{"compound": "NaBaZn3As3", "space_group": "P4/nmm", "method": "r²SCAN", "heat of formation [eV/atom]": -0.71}
{"compound": "TeBr2", "space_group": "P2_1/c", "method": "HSE06", "calculated band-gap energy [eV]": 1.45}